rev-vdW-DF2 gives Co_5 on clean monoclinic HfO$_2$($\bar{1}$11) (without surface reaction) (remark: the same calculation in r2SCAN+rVV10 missed its lab check; the flat form isn't level) an energy of the heaped or upright form less the flat-lying form of 0.00 eV.